First-principles data

DFT (r2SCAN) predicts that La5PSb4 (I4/mmm) has a density of states within about 0.4 eV of the Fermi level of 0.123 states/eV per atom.

HISS predicts that the (110) surface of AuNbRh (I4mm) (11.9 Å film) has a work function of 5.0 eV.

DFT (r2SCAN) predicts that Pd12Sn3W (P4/mmm) has a lattice constant a of 3.966 Å and a lattice constant c of 16.00 Å.

r2SCAN+D3(BJ)-ATM predicts that a neutral Nb antisite on the Ru site (next to 8 Nb and 6 Ru) in Nb4Ru5Zn (P4/mmm) (40-atom cell, from the pure elements) has a defect formation energy of -0.4 eV.